Pt5Ga3 (space group Cmmm), (010) surface, ending in Pt3Ga over Ga and, on the other side, ending in Ga over 2 Pt; r²SCAN; average surface energy: 1.50 J m-2; directionally averaged mean tensile surface stress f: 3.3 N/m
(001)-oriented SmZn2Al2 surface (space group I4/mmm, No. 139), outermost layer Sm, subsurface Zn and, on the other side, outermost layer Zn, subsurface 2 Al; r²SCAN; average surface energy: 1.56 J m-2; directionally averaged mean tensile surface stress f: 0.2 N/m
Ca5Pd2Au (space group I4/mcm), (001) surface, ending in Au over 2 Ca and, on the other side, ending in 2 Ca over CaPd2; r²SCAN; average surface energy: 0.59 J m-2; directionally averaged mean tensile surface stress f: -0.7 N/m
C14 HfFe2 (space group P63/mmc), (10-11) surface, ending in half a plane of Hf over 2 Fe and, on the other side, ending in half a plane of Hf over HfFe; r²SCAN; average surface energy: 2.68 J m-2; directionally averaged mean tensile surface stress f: 1.5 N/m
(101)-oriented Ca5SnTe6 surface (space group C2/m, No. 12), outermost layer Ca2Te2 (out of Ca5SnTe6), subsurface Ca5SnTe6 and, on the other side, outermost layer Ca3SnTe4 (out of Ca5SnTe6), subsurface Ca5SnTe6; r2SCAN+rVV10; average surface energy: 0.65 J m-2; directionally averaged mean tensile surface stress f: 0.4 N/m
Fe3Co4Si (space group I4/mmm), (001) surface, ending in FeSi over 2 Co and, on the other side, ending in 2 Co over 2 Fe; r²SCAN; average surface energy: 2.77 J m-2; directionally averaged mean tensile surface stress f: 3.0 N/m
Au2NbVS4 (space group P-6m2), (0001) surface, ending in S over Nb and, on the other side, ending in Au over S and V; r²SCAN; average surface energy: 0.86 J m-2; directionally averaged mean tensile surface stress f: 0.3 N/m
Bi2Ge3Te6 (space group R3m), (0001) surface, ending in Te over Bi, Te, Bi, Te, Ge, Te and Ge and, on the other side, ending in Ge over Te, Te, Ge, Te and Ge; r2SCAN+rVV10; average surface energy: 0.28 J m-2; directionally averaged mean tensile surface stress f: 0.7 N/m
(001)-oriented Ca5Pt2 surface (space group C2/c, No. 15), outermost layer Ca, subsurface Ca and CaPt and, on the other side, outermost layer Ca, subsurface CaPt; r²SCAN; average surface energy: 0.76 J m-2; directionally averaged mean tensile surface stress f: 0.9 N/m
(201)-oriented Mg7NiO8 surface (space group P4/mmm, No. 123), outermost layer half a layer of Mg2O2, subsurface Mg2O2 and MgNiO2; r2SCAN+U; average surface energy: 1.49 J m-2; E − E_VBM of occupied surface states: 0.55 eV; E_CBM − ESS (lowest unoccupied surface state): 0.50 eV; directionally averaged mean tensile surface stress f: 2.2 N/m
(10-11)-oriented Ti5Al2C3 MAX phase surface, outermost layer Al, subsurface Ti and Al and, on the other side, outermost layer Ti, subsurface Ti and C; r²SCAN; average surface energy: 2.88 J m-2; directionally averaged mean tensile surface stress f: 0.8 N/m
(0001)-oriented Ta2GaC MAX phase surface, outermost layer Ga, subsurface Ta and, on the other side, outermost layer Ta, subsurface C; r²SCAN; average surface energy: 2.48 J m-2; directionally averaged mean tensile surface stress f: 1.5 N/m
(100)-oriented Ca19In8N7 surface (space group Fm-3m, No. 225), outermost layer 5 Ca, subsurface In4N and, on the other side, outermost layer Ca9N5, subsurface 5 Ca; r²SCAN; average surface energy: 0.71 J m-2; directionally averaged mean tensile surface stress f: 1.1 N/m
Co2(OH)3Cl (space group C2/m), (100) surface, ending in O2H2 over 2 Co and, on the other side, ending in Cl over OH; r2SCAN+U; average surface energy: 0.46 J m-2; E − E_VBM of occupied surface states: 0.14 eV; E_CBM − ESS (lowest unoccupied surface state): 0.22 eV; directionally averaged mean tensile surface stress f: 0.7 N/m
(100)-oriented U2Co2Al surface (space group P4/mbm, No. 127), outermost layer Al, subsurface Co and, on the other side, outermost layer Co, subsurface U; r²SCAN; average surface energy: 1.69 J m-2; directionally averaged mean tensile surface stress f: 1.8 N/m
(111)-oriented Sr8Al7 surface (space group P213, No. 198), outermost layer 3 Sr, subsurface 3 Al and 3 Sr and, on the other side, outermost layer 3 Al, subsurface 3 Al and 3 Al; r²SCAN; average surface energy: 0.65 J m-2; directionally averaged mean tensile surface stress f: 0.0 N/m
(01-12)-oriented Ca4ZnSn2 surface (space group R-3m, No. 166), outermost layer Zn, subsurface 2 Ca and, on the other side, outermost layer 2 Ca, subsurface 2 Sn; r²SCAN; average surface energy: 0.58 J m-2; directionally averaged mean tensile surface stress f: 0.8 N/m
(101)-oriented Zn3Se2S surface (space group Cc, No. 9), outermost layer Zn3Se2S, subsurface Zn3Se2S; r²SCAN; average surface energy: 0.46 J m-2; directionally averaged mean tensile surface stress f: 0.3 N/m
Ta3Ge (space group I-4), (101) surface, ending in Ge over Ta and Ta; r²SCAN; average surface energy: 2.55 J m-2; directionally averaged mean tensile surface stress f: 3.4 N/m
Y2Ni2O7 (space group Fd-3m), (331) surface, ending in O over O and Y3NiO4 and, on the other side, ending in 2 O over O; r2SCAN+U; average surface energy: 1.49 J m-2; directionally averaged mean tensile surface stress f: 1.4 N/m
Sr6Cr2RuO12 (space group C2/m), (110) surface, ending in O over Sr, O, CrO, O, Sr, O, Sr, O and RuO and, on the other side, ending in Sr over O, CrO, O, Sr, O, Sr, O and RuO; r²SCAN; average surface energy: 1.10 J m-2; directionally averaged mean tensile surface stress f: 0.4 N/m
(100)-oriented Ti3NbN4 surface (space group Pm-3m, No. 221), outermost layer TiNbN2, subsurface Ti2N2 and, on the other side, outermost layer Ti2N2, subsurface TiNbN2; r²SCAN; average surface energy: 1.49 J m-2; directionally averaged mean tensile surface stress f: 4.6 N/m
(01-120)-oriented CdIn4P4Se surface (space group R3m, No. 160), outermost layer CdIn4P4Se, subsurface CdIn4P4Se; r2SCAN+rVV10; average surface energy: 0.77 J m-2; directionally averaged mean tensile surface stress f: 0.4 N/m
(101)-oriented Sc2Mg2Ag2AuZn surface (space group P-4m2, No. 115), outermost layer 2 Sc, subsurface AuZn and, on the other side, outermost layer 2 Ag, subsurface 2 Mg; r²SCAN; average surface energy: 1.31 J m-2; directionally averaged mean tensile surface stress f: 1.2 N/m